We ran HSE06 on r2SCAN geometries on an O atom (bonded to 1 In and 2 Ga; 2.95 Å from the defect) at interstitial H (charge -1; as H on metal; nearest metals Ga at 1.6 Å, Zn at 1.7 Å, Ga at 3.1 Å, Ga at 3.1 Å and Ga at 3.1 Å) in InGaZnO$_4$ in a low-density amorphous state at 5.53 g/cm³ (remark: such values missed their lab check; a learned potential made the glass; usually not the lowest form at this charge) and found that its NQCC C_Q for ¹⁷O is 6.11 MHz.
We ran HSE06 on r2SCAN geometries on an O atom (bonded to 1 In, 1 Ga and 2 Zn at 1.86 to 2.21 Å) in a-In–Ga–Zn–O with cation ratio In:Ga:Zn = 3:1:2 (defect-free quenched configuration #2) (remark: such values missed their lab check; a learned potential made the glass) and found that its NQCC C_Q for ¹⁷O is -3.22 MHz.
When an O atom (bonded to 2 In and 2 Ga; 3.43 Å from the defect) at an O vacancy holding one H (charge +1; as H on metal; the missing O was bonded to 3 In; nearest metals In at 2.1 Å, In at 2.2 Å, In at 2.4 Å, In at 3.1 Å and In at 3.2 Å) in amorphous In-Ga-Zn oxide (In:Ga:Zn = 4:2:3) is calculated with DFT-r2SCAN (remark: such values missed their lab check; a learned potential made the glass; the sign means little, as η is near 1), the NQCC C_Q for ¹⁷O is -2.05 MHz and the asymmetry parameter of the nuclear quadrupole interaction is 0.98.
We ran LAK on r2SCAN geometries on an O atom (bonded to 2 In, 1 Ga and 1 Zn at 1.98 to 2.22 Å) in a-In–Ga–Zn–O with cation ratio In:Ga:Zn = 2:2:1 (defect-free quenched configuration #6) (remark: such values missed their lab check; a learned potential made the glass) and found that its NQCC C_Q for ¹⁷O is -2.41 MHz.